Simulation summary

wurtzite GaN, Al-Be pair (Al_Ga–Be_i), charge +2, Cs symmetry, local vibrational mode: the 5th highest of 10 found about its light atoms, in a phonon gap; r2SCAN (remark: further local modes may be missing); modal KE fraction (N neighbour, 1.85 Å from defect Al): 0.02
hexagonal La2O3 (space group P-3m1), Ge on La's site next to interstitial O, charge -1, C1 but nearly Cs symmetry, local vibrational mode: the 5th highest of 5, mostly of atoms other than the defect's O; r2SCAN (remark: the structure may be metastable in r2SCAN; the structure changed as it relaxed; may lie within the host's longitudinal optical band); squared amplitude of the normalized mass-weighted eigenvector on one O atom at a distance of 2.48 Å from the defect O: 0.48; squared amplitude of the normalized mass-weighted eigenvector on a nearby O atom (larger value of 2 such atoms): 0.08; mode kinetic energy fraction on the smaller contributor of 2 nearby O atoms: 0.07; proportion of the vibrational mode's kinetic energy localised on the oxygen of the defect: 0.03
zinc-blende InP (space group F-43m, #216), Be-vacancy pair (Be_In–v_P), charge 0, Cs symmetry, local vibrational mode: the 2nd highest of 9; r2SCAN; proportion of the vibrational mode's kinetic energy localised on the beryllium of the defect: 0.83; maximum kinetic energy distribution (KED) fraction among the 3 phosphorus atoms 2.17 Å from the defect's beryllium: 0.11; mode KE fraction on one P at 2.17 Å from defect Be (2nd highest of 3 values): 0.03; kinetic energy fraction of the mode localised on the 3rd largest contributor of the 3 P neighbours at 2.17 Å from the defect Be: 0.03; vibration angle of the defect's Be atom from a ⟨111⟩ direction: 20 deg
zinc-blende GaP (space group F-43m, #216), Mg-N pair (Mg_Ga–N_P), charge -1, C3v symmetry, local vibrational mode: the highest of 3, 2-fold degenerate; r2SCAN; proportion of the vibrational mode's kinetic energy localised on the nitrogen of the defect: 0.92
hafnium oxide (HfO2) (space group Pca21, #29), Al-H pair (Al_Hf–H_i), charge 0, C1 symmetry, local vibrational mode: the 2nd highest of 2, a bend or wag of H across its bond to O; r2SCAN; proportion of the vibrational mode's kinetic energy localised on the hydrogen of the defect: 0.94; modal KE fraction (O neighbour, 0.98 Å from defect H): 0.04
argutite (GeO2), Al-N pair (Al_Ge–N_O), charge +4, C1 symmetry, local vibrational mode: the 4th highest of 4 found about its light atoms, mainly a stretch of O-Al; r2SCAN (remark: the defect has a further local mode, which wasn't calculated; further local modes may be missing; may lie within the host's longitudinal optical band); modal KE fraction (O neighbour, 1.74 Å from defect Al): 0.48; proportion of the vibrational mode's kinetic energy localised on the aluminum of the defect: 0.16; modal KE fraction (O neighbour, 1.75 Å from defect Al): 0.07
diamond-cubic Ge (space group Fd-3m, #227), Al-N pair (Al_Ge–N_Ge), at the measured lattice, charge 0, C3v symmetry, local vibrational mode: the 3rd highest of 4, shared by the defect's N and Al, 2-fold degenerate; r2SCAN; proportion of the vibrational mode's kinetic energy localised on the aluminum of the defect: 0.59; proportion of the vibrational mode's kinetic energy localised on the nitrogen of the defect: 0.13; maximum kinetic energy distribution (KED) fraction among the 3 germanium atoms 2.52 Å from the defect's aluminum: 0.07; mode KE fraction on one Ge at 2.52 Å from defect Al (2nd highest of 3 values): 0.07; kinetic energy fraction of the mode localised on the 3rd largest contributor of the 3 Ge neighbours at 2.52 Å from the defect Al: 0.07
bixbyite In2O3, F interstitial defect (F_i), charge 0, C1 symmetry, local vibrational mode: the 2nd highest of 2, in a phonon gap; r2SCAN; proportion of the vibrational mode's kinetic energy localised on the fluorine of the defect: 0.17; modal KE fraction (O neighbour, 2.26 Å from defect F): 0.12; modal KE fraction (O neighbour, 2.47 Å from defect F): 0.09; modal KE fraction (In neighbour, 2.17 Å from defect F): 0.05; modal KE fraction (In neighbour, 2.13 Å from defect F): 0.04; modal KE fraction (O neighbour, 2.53 Å from defect F): 0.04
zinc-blende GaAs (space group F-43m), Zn on Ga's site next to interstitial Li, charge 0, C2v symmetry, local vibrational mode: the 2nd highest of 3; r2SCAN; proportion of the vibrational mode's kinetic energy localised on the lithium of the defect: 0.86; mode kinetic energy fraction on As at 2.47 Å from the defect Li atom (higher value of 2 such neighbors): 0.03; mode kinetic energy fraction on As at 2.47 Å from the defect Li atom (lower value of 2 such neighbors): 0.03; modal KE fraction (As neighbour, 2.52 Å from defect Li): 0.03; vibration angle of the defect's Li atom from a ⟨100⟩ direction: 8 deg
2H-WS2 (space group P63/mmc), Mo on W's site next to interstitial H, 2H polytype, at the measured lattice, charge 0, Cs symmetry, local vibrational mode: the highest of 4, mainly a stretch of S-H; r2SCAN; proportion of the vibrational mode's kinetic energy localised on the hydrogen of the defect: 0.98; modal KE fraction (S neighbour, 1.40 Å from defect H): 0.02; tilt of the defect H atom's oscillation direction away from the c-axis: 46 deg
cubic BAs (space group F-43m, #216), Si-H pair (Si_As–H_i), charge 0, Cs symmetry, local vibrational mode: the 9th highest of 9, in a phonon gap; r2SCAN; proportion of the vibrational mode's kinetic energy localised on the silicon of the defect: 0.45; fraction of the mode's kinetic energy on a nearby As atom (largest contribution among 3 such atoms): 0.09; fractional contribution of a nearby arsenic atom to the kinetic energy of the mode (2nd highest of 3 such contributions): 0.08; fraction of the mode's kinetic energy on a B atom 1.98 Å from the defect's Si atom (larger fraction of 2 such atoms): 0.05; proportion of the vibrational mode's kinetic energy localised on the hydrogen of the defect: 0.04; lesser of the fractional contributions to the mode kinetic energy from the 2 B neighbours 1.98 Å away from the Si of the defect: 0.04
3C-SiC (space group F-43m), interstitial N, 3C polytype, charge -1, C1 symmetry, local vibrational mode: the 2nd highest of 2, mostly of atoms other than the defect's N; r2SCAN (remark: may lie within the host's longitudinal optical band); fraction of the mode's kinetic energy on a C atom 1.43 Å from the defect's N atom: 0.59; fractional contribution to the mode kinetic energy from a Si atom in the neighbourhood of the defect: 0.09; proportion of the vibrational mode's kinetic energy localised on the nitrogen of the defect: 0.08; fraction of the mode's kinetic energy on a Si atom 1.61 Å from the defect's N atom: 0.05
sapphire (Al2O3), C-C pair (C_Al–C_Al), charge +4, Ci symmetry, local vibrational mode: the 3rd highest of 6, shared by the defect's C and C; r2SCAN; modal KE fraction on the other defect C: 0.39; fraction of the mode's kinetic energy on one of the two C atoms of the defect: 0.36; KE(O)/KE(mode) for O at 1.32 Å from defect C (maximum over 4 such atoms): 0.06; KE(O)/KE(mode) for O at 1.32 Å from defect C (2nd highest ratio of 4 such atoms): 0.05; proportion of the vibrational mode's kinetic energy carried by an O neighbour 1.32 Å away from the C of the defect (3rd greatest share of 4 such neighbours): 0.05; fraction of the mode's kinetic energy on one O atom 1.32 Å from the defect C (4th largest among 4 such O atoms): 0.05
HfSiO4 (space group I41/amd, #141), F-P pair (F_O–P_Si), charge -4, C1 symmetry, local vibrational mode: the 2nd highest of 3, mostly of atoms other than the defect's P and F, in a phonon gap; r2SCAN (remark: may lie within the host's longitudinal optical band); modal KE fraction (O neighbour, 2.61 Å from defect F): 0.42; fraction of the mode's kinetic energy on a Si atom 2.13 Å from the defect's P atom: 0.05; modal KE fraction (O neighbour, 2.41 Å from defect F): 0.04; fraction of the mode's kinetic energy on a nearby O atom (largest contribution among 4 such atoms): 0.03; fractional contribution of a nearby oxygen atom to the kinetic energy of the mode (2nd highest of 4 such contributions): 0.03; fraction of the mode's kinetic energy on a nearby O atom (3rd largest contribution among 4 such atoms): 0.03
wurtzite ZnO (space group P63mc, #186), Ag-Al pair (Ag_Zn–Al_Zn), charge 0, C1 symmetry, local vibrational mode: the 5th highest of 8, mostly of atoms other than the defect's Al, in a phonon gap; r2SCAN; fractional contribution to the mode kinetic energy from a Zn atom in the neighbourhood of the defect: 0.03
2H-MoS2 (space group P63/mmc, #194), O-H pair (O_S–H_i), 2H polytype, at the measured lattice, charge 0, Cs symmetry, local vibrational mode: the highest of 4, mainly a stretch of O-H; r2SCAN; proportion of the vibrational mode's kinetic energy localised on the hydrogen of the defect: 0.94; proportion of the vibrational mode's kinetic energy localised on the oxygen of the defect: 0.06; tilt of the defect H atom's oscillation direction away from the c-axis: 10 deg
zinc-blende AlAs, O-H pair (O_As–H_i), charge +2, Cs symmetry, local vibrational mode: the 2nd highest of 7, a bend or wag of H across its bond to O; r2SCAN; proportion of the vibrational mode's kinetic energy localised on the hydrogen of the defect: 0.94; proportion of the vibrational mode's kinetic energy localised on the oxygen of the defect: 0.05; vibration angle of the defect's H atom from a ⟨110⟩ direction: 0 deg
zinc-blende ZnSe (space group F-43m), Li on Zn's site next to interstitial H, charge 0, C3v symmetry, local vibrational mode: the 3rd highest of 3, a bend or wag of H across its bond to Se, 2-fold degenerate; r2SCAN (remark: the cell may be too small; less sure, as it changed much with one k-point); proportion of the vibrational mode's kinetic energy localised on the hydrogen of the defect: 0.84; proportion of the vibrational mode's kinetic energy localised on the lithium of the defect: 0.09; fraction of the mode's kinetic energy on a Se atom 1.47 Å from the defect's H atom: 0.03
zinc-blende CdTe (space group F-43m, #216), vacancy-H pair (v_Te–H_i), charge -1, C2v symmetry, local vibrational mode: the 3rd highest of 3, a bend or wag of H across its bonds to Cd and Cd; r2SCAN (remark: the cell may be too small); proportion of the vibrational mode's kinetic energy localised on the hydrogen of the defect: 0.99; vibration angle of the defect's H atom from a ⟨110⟩ direction: 0 deg